compound; space group; method; remark; result
YAlGeO5; Pbam, no. 55; a fit to the RPA's screening (on r²SCAN's bands); -; inverse screening length 1.47 Å⁻¹
wurtzite-derived Zn2PN3; -; DD-r²SCANH with spin-orbit coupling; -; DD-r²SCANH direct–fundamental gap difference E_g,dir − E_g 0.80 eV
RbAuTe; Pmma, no. 51; r²SCAN+rVV10; -; net magnetic moment μ 0.0 μB per atom
BeTiO3; R-3c; DFT-HSE06; without LO-TO splitting; ω_max(Γ) 906 cm-1